First-principles data

DFT (r2SCAN) gives K$_3$GdSb$_2$O$_6$ (P$\bar{3}$m1) a shortest Sb–O bond length of 1.93 Å, a shortest Gd–O bond length of 2.29 Å and a shortest K–O bond length of 2.85 Å. DFT (r2SCAN) gives CrTa$_4$S$_8$ (P6$_3$/mmc) a shortest Cr–S bond length of 2.43 Å and a shortest Ta–S bond length of 2.44 Å. r²SCAN+rVV10 predicts that TlCdVO4 (P21/m) has a shortest V–O bond length of 1.67 Å, a shortest Cd–O bond length of 2.23 Å and a shortest Tl–O bond length of 2.51 Å. r²SCAN+rVV10 gives SrCuSb (I4$_1$md) a shortest Cu–Sb bond length of 2.58 Å and a shortest Sr–Cu bond length of 3.41 Å. DFT (r2SCAN) predicts that MnRh$_5$ (P4/mmm) has a shortest Mn–Rh bond length of 2.65 Å and a shortest Rh–Rh bond length of 2.69 Å. DFT (r2SCAN) gives La$_2$RhSi (P2$_1$/m) a shortest Rh–Si bond length of 2.47 Å and a shortest La–Rh bond length of 2.61 Å. DFT (r2SCAN) predicts that ZrTi2AuN (P4/mmm) has a shortest Ti–N bond length of 2.06 Å, a shortest Zr–N bond length of 2.23 Å and a shortest Zr–Au bond length of 2.92 Å. DFT (r2SCAN) predicts that HfZr$_2$Rh$_3$ (Immm) has a shortest Hf–Rh bond length of 2.71 Å and a shortest Zr–Rh bond length of 2.74 Å. r²SCAN+rVV10 predicts that C10H12N4O2SZn (P-1) has a shortest Zn–O bond length of 2.01 Å. DFT (r2SCAN) gives La$_2$NiAl$_6$Si$_4$ (R$\bar{3}$m) a shortest Ni–Al bond length of 2.39 Å, a shortest Al–Si bond length of 2.49 Å and a shortest La–Si bond length of 3.04 Å. r²SCAN+rVV10 gives C$_{12}$H$_{16}$Cl$_3$Cu$_3$N$_4$ (P$\bar{1}$) a shortest H–C bond length of 1.08 Å, a shortest N–C bond length of 1.34 Å, a shortest N–Cu bond length of 1.91 Å and a shortest Cu–Cl bond length of 2.24 Å. DFT (r2SCAN) predicts that YScSi$_4$CN$_6$ (P6$_3$mc) has a shortest Si–N bond length of 1.73 Å, a shortest Si–C bond length of 1.85 Å, a shortest Sc–N bond length of 2.17 Å and a shortest Y–N bond length of 2.50 Å. DFT (r2SCAN) predicts that TiTaS$_3$ (P2$_1$/m) has a shortest Ta–S bond length of 2.39 Å and a shortest Ti–S bond length of 2.41 Å. DFT (r2SCAN) gives Ba$_2$PrNbO$_6$ (P2$_1$/c) a shortest Nb–O bond length of 2.00 Å, a shortest Pr–O bond length of 2.37 Å and a shortest Ba–O bond length of 2.70 Å. DFT (r2SCAN) predicts that TiCoPt$_6$ (P4/mmm) has a shortest Pt–Pt bond length of 2.75 Å, a shortest Ti–Pt bond length of 2.75 Å and a shortest Co–Pt bond length of 2.76 Å. DFT (r2SCAN) predicts that MnNi$_3$ (R$\bar{3}$m) has a shortest Ni–Ni bond length of 2.45 Å and a shortest Mn–Ni bond length of 2.51 Å. DFT (r2SCAN) predicts that Ti$_2$TaPt$_9$ (P4/mmm) has a shortest Ti–Pt bond length of 2.75 Å, a shortest Pt–Pt bond length of 2.78 Å and a shortest Ta–Pt bond length of 2.79 Å. DFT (r2SCAN) predicts that Mg$_6$Sn$_3$Bi (Cmc2$_1$) has a shortest Mg–Sn bond length of 2.77 Å and a shortest Mg–Bi bond length of 2.88 Å. DFT (r2SCAN) predicts that SrIr$_3$Sn$_2$ (P6/mmm) has a shortest Ir–Sn bond length of 2.66 Å and a shortest Sr–Sn bond length of 3.39 Å. r²SCAN+rVV10 gives Cs3Ca2At2Br5 (I4/mmm) a shortest Ca–Br bond length of 2.84 Å, a shortest Ca–At bond length of 3.19 Å and a shortest Cs–Br bond length of 3.82 Å. DFT (r2SCAN) gives VIrGa (Cmcm) a shortest V–V bond length of 2.51 Å and a shortest Ir–Ga bond length of 2.55 Å. r²SCAN+rVV10 gives Os$_2$O$_3$F$_7$ (P2$_1$/c) a shortest Os–O bond length of 1.68 Å and a shortest Os–F bond length of 1.85 Å. DFT (r2SCAN) predicts that Ca6Pd2Sn (Immm) has a shortest Pd–Pd bond length of 2.76 Å, a shortest Ca–Pd bond length of 2.90 Å and a shortest Ca–Sn bond length of 3.27 Å. DFT (r2SCAN) gives CaYAg$_6$ (Pm$\bar{3}$) a shortest Ag–Ag bond length of 2.72 Å, a shortest Ca–Ag bond length of 3.05 Å and a shortest Y–Ag bond length of 3.05 Å.